When orthorhombic TaW in Cmmm, orthorhombic (under uniaxial strain of +3% in the [010] direction) is calculated with SevenNet-0 (machine-learned potential), the volume is 17.2 Å³ per atom.
When monoclinic ordered InP₀.₆₂₅Sb₀.₃₇₅ in Pm, monoclinic is calculated with PET-MAD-S 1.6 (machine-learned potential), the volume is 29.0 Å³ per atom.